Simulation summary

r²SCAN + T-matrix and Boltzmann transport run on bixbyite In2O3, magnesium replacing indium, In(C2) site, q = -1, without phonon-carrier scattering, n_def = 1e20 cm⁻³ (remark: this method missed its lab check on dopants that give free carriers; the defect's scattering is probably a little low) finished: lattice thermal conductivity at 300 K (free paths limited by boundaries to 20 nm) = 3.62 W/(m K), lattice thermal conductivity at 300 K (free paths limited by boundaries to 100 nm) = 6.05 W/(m K), lattice thermal conductivity at 300 K (free paths limited by boundaries to 1000 nm) = 10.2 W/(m K)
HSE06 (partly with r²SCAN force constants) + T-matrix and Boltzmann transport run on ZB InP, germanium replacing indium, +1 charge state, 1 × 10²⁰ defects per cm³, excluding phonon scattering by free carriers (remark: the same calculation in r2SCAN missed its lab check on dopants that give free carriers; the defect's scattering is probably a little low) finished: lattice thermal conductivity at 300 K (with only the defect's force-constant change) = 49.0 W/(m K)
r²SCAN + T-matrix and Boltzmann transport run on wurtzite ZnO, carbon replacing oxygen, charge q = 0, 2S = 2, n_def = 1×10²⁰ cm⁻³ (remark: this method missed its lab check; leaves out scattering by the defect's spin or reorientation; the change in the bonds probably reaches beyond the atoms calculated) finished: lattice thermal conductivity at 300 K (perpendicular to c) = 34.4 W/(m K), lattice thermal conductivity at 300 K (along c) = 39.1 W/(m K)
PBEsol (partly with r²SCAN force constants) + T-matrix and Boltzmann transport run on cubic diamond (C), titanium at an interstitial site, charge state 0, 1×10²⁰ defects per cm³ (remark: the same calculation in r2SCAN missed its lab check; from a small supercell, whose images affect the defect strongly) finished: lattice thermal conductivity at 300 K (with only the defect's force-constant change, as if it had no mass) = 733 W/(m K)
PBEsol (partly with r²SCAN force constants) + T-matrix and Boltzmann transport run on β-SiC, scandium replacing silicon, -1 charge state, 1 × 10²⁰ defects per cm³, excluding phonon scattering by free carriers (remark: the same calculation in r2SCAN missed its lab check on dopants that give free carriers; may not be converged in the phonon mesh; from a small supercell, whose images affect the defect strongly) finished: lattice thermal conductivity at 300 K (with only the defect's mass change) = 369 W/(m K)
HSE06 (partly with r²SCAN force constants) + T-matrix and Boltzmann transport run on BN (space group F-43m), Y on B's site, neutral (remark: the same calculation in r2SCAN missed its lab check; from a small supercell, whose images affect the defect strongly) finished: lattice thermal conductivity at 300 K (1e17 defects/cm³) = 898 W/(m K), lattice thermal conductivity at 300 K (1e18 defects/cm³) = 857 W/(m K), lattice thermal conductivity at 300 K (1e19 defects/cm³) = 676 W/(m K), lattice thermal conductivity at 300 K (1e20 defects/cm³) = 286 W/(m K), lattice thermal conductivity at 300 K (1e21 defects/cm³) = 67.8 W/(m K)
PBEsol (partly with r²SCAN force constants) + T-matrix and Boltzmann transport run on wurtzite GaN (space group P63mc), sulfur replacing nitrogen, direction-averaged, q = +1, n_def = 1e20 cm⁻³, carrier-phonon scattering not included (remark: the same calculation in r2SCAN missed its lab check on dopants that give free carriers) finished: lattice thermal conductivity at 300 K (with only the defect's mass change) = 216 W/(m K)
HSE06 (partly with r²SCAN force constants) + T-matrix and Boltzmann transport run on rock-salt MgO, chromium replacing magnesium, q = +1, S = 3/2, without phonon–carrier scattering, n_def = 1×10²⁰ cm⁻³ (remark: the same calculation in r2SCAN missed its lab check on dopants that give free carriers; the defect's scattering is probably a little low; leaves out scattering by the defect's spin or reorientation) finished: lattice thermal conductivity at 300 K (with only the defect's force-constant change) = 51.3 W/(m K)